DFT results

With HSE06 ΔSCF on r2SCAN+rVV10 geometries, we obtain for an F atom (in F5W; bonded to W, and to Hf of the surface; F-W 2.12 Å, F-surface Hf 2.10 Å) of reacted WF6 (split into F5OW (with O from the slab, on Hf) and F (on Hf)) on bare monoclinic HfO2(001) (coverage 0.95 per nm²) (remark: its lab check passed, but had no case like this; the surface is metastable, as it has a lower form; other products may be lower) a F 1s core ionization energy (relative to the vacuum level of the surface with no adsorbate, calibrated using one experimental peak) of 691.63 eV.
Calculations on an F atom (bonded to 2 Al of the surface) of reacted PF5 (split into F4HOP (with OH from the slab, with no bond to the surface) and F (on Al)) on hydroxylated α-Al2O3(0001) (15.3 bridging OH/nm²) (adsorption density 0.73 nm⁻²) with r2SCAN ΔSCF on r2SCAN+rVV10 geometries (remark: its lab check passed, but had no case like this; other products may be lower) yield a F 1s core ionization energy (relative to the vacuum level of the surface with no adsorbate, calibrated using one experimental peak) of 689.50 eV.